NiTe2/single-layer MoS2 / r²SCAN+rVV10 with HSE06 band edges (remark: this method failed a lab check: a barrier's change between two contacts, against spectra) / electron injection barrier: 0.541 eV / hole injection barrier: 1.54 eV
P63/mmc Ti(10-11) on F-43m CuI(110) / r²SCAN+rVV10 with HSE06 band edges (remark: this method failed a lab check: a barrier's change between two metals on one substrate) / electron injection barrier: 1.23 eV / hole injection barrier: 1.32 eV
Pt(111) on a MgWO4(010) (wolframite structure) substrate / r²SCAN+rVV10 with HSE06 band edges / electron injection barrier: 1.65 eV
SrTa2O6(100) [Pnma] covered by RuO2(100) [P42/mnm] / r²SCAN+rVV10 with HSE06 band edges (remark: this method failed a lab check: a barrier's change between two metals on one substrate) / electron injection barrier: 1.99 eV / hole injection barrier: 2.81 eV
Cu2ZnSiTe4(001) [I-42m] covered by Au(100) [Fm-3m] / r²SCAN+rVV10 with HSE06 band edges (remark: this method failed a lab check: a barrier's change between two metals on one substrate) / electron injection barrier: 0.523 eV / hole injection barrier: 0.355 eV
NaI(100) [Fm-3m] covered by Pt(100) [Fm-3m] / r²SCAN+rVV10 with HSE06 band edges (remark: this method failed a lab check: a barrier's change between two metals on one substrate) / electron injection barrier: 1.78 eV / hole injection barrier: 2.69 eV
SrHfO3(001) [Pnma] covered by PtSb(10-10) [P63/mmc] / r²SCAN+rVV10 with HSE06 band edges (remark: this method failed a lab check: a barrier's change between two metals on one substrate) / electron injection barrier: 2.23 eV / hole injection barrier: 3.51 eV
ZnGa2O4(111) [Fd-3m] covered by Pd2B(101) [Pnnm] / r²SCAN+rVV10 with HSE06 band edges (remark: this method failed a lab check: a barrier's change between two metals on one substrate) / electron injection barrier: 1.96 eV / hole injection barrier: 2.46 eV